DFT results

Formula	Symmetry	System	Theory	E_form [eV/atom]	experiment
BiMo2O7	P21/m	-	r2SCAN+rVV10	-2.0	-
Y2ZnGeO6	Pca21	-	r2SCAN	-2.8	-
BaCuFeO3	Pc	-	r2SCAN+U	-1.8	-
Ti2TaVN6	R3	-	r2SCAN	-1.2	-
Ni2ScNbO6	P21/c	-	r2SCAN+U	-2.5	-
HfSn3	Cmmm	-	r2SCAN	-0.1	-
Ba3Sn3Bi4	Pm	-	r2SCAN	-0.7	-
LuScCl4	P-3m1	-	r2SCAN+rVV10	-2.3	-
Ca2Gd2O5	Pbam	-	r2SCAN	-3.4	-
RbPaS3	R-3	-	HSEsol	-1.8	-
TiRuTeO7	P21/c	-	r2SCAN+rVV10	-1.8	-
LiAlGe2As4	I-4	-	r2SCAN+rVV10	-0.3	-
AgSbSe2	R-3m	-	r2SCAN+rVV10	-0.2	AgSbSe2 (Fm-3m): formation enthalpy -91 kJ/mol (298 K, EMF)
Ni2MoO5	P1	-	r2SCAN+U	-1.5	-
TiIn2C	C2	-	r2SCAN	-0.5	-
BiInWSe5	Pca21	-	r2SCAN+rVV10	-0.3	-
CsBiMoSe5	P3	-	r2SCAN	-0.6	-
Ga6Se	R-3m	-	r2SCAN	-0.1	-
Mg3NbO4	I-43m	-	r2SCAN	-2.6	-
Y2Cr2S5	P-1	-	r2SCAN+rVV10	-1.7	-
TaRhZn	Cmcm	without spin polarization	r2SCAN	-0.3	-
CuPtS2	P-4m2	-	r2SCAN+rVV10	-0.4	-
WNi4	I4/m	-	r2SCAN	-0.1	-
Cu3CdTc4O12	Im-3	-	r2SCAN+U	-1.4	-